{"compound": "t-HfO2(1 0 0) surface", "system": "film thickness 9.0 Å", "method": "HSE06@PBE", "ionization potential [eV]": 6.25}
{"compound": "Bi2SSe2", "space_group": "R-3m", "system": "sheet, 1 layer", "method": "r2SCAN+rVV10", "ionization potential [eV]": 6.25}
{"compound": "C1 Ge1 Si2(11-20) surface", "space_group": "R3m", "system": "film thickness 3.4 Å", "method": "GGA-PBEsol", "ionization potential [eV]": 4.87}
{"compound": "Bi2 Sb2 Se3 Te3", "space_group": "Pm", "system": "nanosheet, 1L", "method": "PBE+D3(BJ)", "remark": "doubtful", "ionization potential [eV]": 5.62}
{"compound": "kawazulite (Bi2Te2Se)", "system": "nanosheet, layer count 2", "method": "PBE+D3(BJ)", "ionization potential [eV]": 5.08}
{"compound": "Mg3Zn2O5", "space_group": "C2/m", "system": "(100) surface, 4.3 Å film", "method": "GGA-PBEsol", "ionization potential [eV]": 4.20}
{"compound": "wurtzite ZnTe", "space_group": "P63mc", "system": "(10-10) surface, 11.3 Å film", "method": "PBE0@PBE", "ionization potential [eV]": 6.12, "experiment": "ZnTe (phase not stated): ionisation energy 5.76 eV (photothreshold)"}
{"compound": "Se1 Te1 Zn2(11-20) surface", "space_group": "R3m", "system": "film thickness 8.3 Å", "method": "PW91", "ionization potential [eV]": 5.43}